First-principles data

r2SCAN+rVV10 run on monoclinic MoO2Br2 (Cc, #9) finished: nearest neighbours (Mo–O) = 1.72 Å, nearest neighbours (Mo–Br) = 2.46 Å
r2SCAN+U run on orthorhombic CrErO3 (Pnma, #62) finished: nearest neighbours (Cr–O) = 1.98 Å, nearest neighbours (Er–O) = 2.20 Å
r2SCAN+U run on orthorhombic MoSr2O4 (Immm, #71) finished: nearest neighbours (Mo–O) = 1.95 Å, nearest neighbours (Sr–O) = 2.42 Å
r²SCAN run on epsilon-VO5P (Cc, #9) finished: nearest neighbours (P–O) = 1.52 Å, nearest neighbours (V–O) = 1.57 Å
r2SCAN+rVV10 run on Cd3BeSe4 (P-43m) finished: nearest neighbours (Be–Se) = 2.27 Å, nearest neighbours (Cd–Se) = 2.64 Å
r²SCAN run on cubic Pt3NaO4 (Pm-3n, #223) finished: nearest neighbours (Pt–O) = 2.02 Å, nearest neighbours (Na–O) = 2.47 Å
r²SCAN run on hexagonal YSF (P63/mmc, #194) finished: nearest neighbours (Y–F) = 2.33 Å, nearest neighbours (Y–S) = 2.74 Å
r²SCAN run on monoclinic Cd2PCl2 (P21/c, #14) finished: nearest neighbours (P–P) = 2.19 Å, nearest neighbours (Cd–P) = 2.48 Å, nearest neighbours (Cd–Cl) = 2.50 Å
r²SCAN run on pyrochlore Ta2Cd2O7 finished: nearest neighbours (Ta–O) = 1.97 Å, nearest neighbours (Cd–O) = 2.25 Å
r2SCAN+rVV10 run on hexagonal CaSrAs2 (P-62m, #189) finished: nearest neighbours (As–As) = 2.50 Å, nearest neighbours (Ca–As) = 3.02 Å, nearest neighbours (Sr–As) = 3.12 Å
r²SCAN run on rhombohedral BaSr2As2O8 (R-3m, #166) finished: nearest neighbours (As–O) = 1.69 Å, nearest neighbours (Sr–O) = 2.49 Å, nearest neighbours (Ba–O) = 2.70 Å
r²SCAN run on Y2AlF9 (P-3m1) finished: nearest neighbours (Al–F) = 1.81 Å, nearest neighbours (Y–F) = 2.15 Å
r²SCAN run on tetragonal Ga6Y (P4/nbm, #125) finished: nearest neighbours (Ga–Ga) = 2.43 Å, nearest neighbours (Y–Ga) = 3.06 Å
r²SCAN run on NaMgAs (P4/nmm) finished: nearest neighbours (Mg–As) = 2.68 Å, nearest neighbours (Na–As) = 2.96 Å
r²SCAN run on tetragonal BaNdCuO5B (P4bm, #100) finished: nearest neighbours (B–O) = 1.38 Å, nearest neighbours (Cu–O) = 1.94 Å, nearest neighbours (Nd–O) = 2.48 Å, nearest neighbours (Ba–O) = 2.79 Å
r²SCAN run on Ag6VF12 (R-3) finished: nearest neighbours (V–F) = 1.82 Å, nearest neighbours (Ag–F) = 2.17 Å
r2SCAN+rVV10 run on rhombohedral YRbS2 (R-3m, #166) finished: nearest neighbours (Y–S) = 2.76 Å, nearest neighbours (Rb–S) = 3.30 Å
r²SCAN run on B2 ZnSc finished: nearest neighbours (Sc–Zn) = 2.88 Å
r²SCAN run on orthorhombic InCa3P3 (Pnma, #62) finished: nearest neighbours (In–P) = 2.57 Å, nearest neighbours (Ca–P) = 2.84 Å
r2SCAN+U run on CoVO3 (P-1) finished: nearest neighbours (V–O) = 1.78 Å, nearest neighbours (Co–O) = 2.00 Å
r²SCAN run on A-site-ordered perovskite Ru4Cu3NaO12 finished: nearest neighbours (Cu–O) = 1.90 Å, nearest neighbours (Ru–O) = 1.98 Å, nearest neighbours (Na–O) = 2.64 Å
r2SCAN+U run on Ba3FeTa2O9 (C2/m) finished: nearest neighbours (Ta–O) = 1.92 Å, nearest neighbours (Fe–O) = 2.14 Å, nearest neighbours (Ba–O) = 2.87 Å
r2SCAN+rVV10 run on triclinic CuSb2F12 (P-1, #2) finished: nearest neighbours (Sb–F) = 1.85 Å, nearest neighbours (Cu–F) = 1.91 Å
r²SCAN run on cubic Zn3MgS4 (P-43m, #215) finished: nearest neighbours (Zn–S) = 2.34 Å, nearest neighbours (Mg–S) = 2.42 Å
r2SCAN+U run on monoclinic MoU3Tl2O12 (C2/m, #12) finished: nearest neighbours (U–O) = 1.96 Å, nearest neighbours (Mo–O) = 1.99 Å, nearest neighbours (Tl–O) = 2.84 Å
r2SCAN+U run on perovskite CrPrO3 finished: nearest neighbours (Cr–O) = 1.98 Å, nearest neighbours (Pr–O) = 2.39 Å
r²SCAN run on C15 Pt2Ce finished: nearest neighbours (Pt–Pt) = 2.74 Å, nearest neighbours (Ce–Pt) = 3.22 Å
r2SCAN+U run on orthorhombic V2MnCs2O6Cl2 (Cmm2, #35) finished: nearest neighbours (V–O) = 1.62 Å, nearest neighbours (Mn–O) = 2.03 Å, nearest neighbours (Mn–Cl) = 2.44 Å, nearest neighbours (Cs–O) = 3.27 Å
r²SCAN run on monoclinic Ba2Nb6O21Te2 (C2/m, #12) finished: nearest neighbours (Nb–O) = 1.84 Å, nearest neighbours (Te–O) = 1.88 Å, nearest neighbours (Ba–O) = 2.80 Å
r²SCAN run on beta-ZrBaF6 finished: nearest neighbours (Zr–F) = 2.04 Å, nearest neighbours (Ba–F) = 2.61 Å
r²SCAN run on Zn2NF (Pna21) finished: nearest neighbours (Zn–N) = 1.83 Å, nearest neighbours (Zn–F) = 2.00 Å
r²SCAN run on rhombohedral Sr6ScGaB6O18 (R-3, #148) finished: nearest neighbours (B–O) = 1.36 Å, nearest neighbours (Ga–O) = 1.98 Å, nearest neighbours (Sc–O) = 2.13 Å, nearest neighbours (Sr–O) = 2.53 Å